Within WC, NiCu3 [Pm-3m, no. 221] (same cell size and shape as PtCu3) is found to have a Fermi-surface average of vF of 3.946 10⁵ m/s and a maximum local spin moment of 0.000 μ_B. Within r²SCAN, Cu2MnFeO4 [C2/c] is found to have a total magnetic moment per atom of 1.1 μB/atom.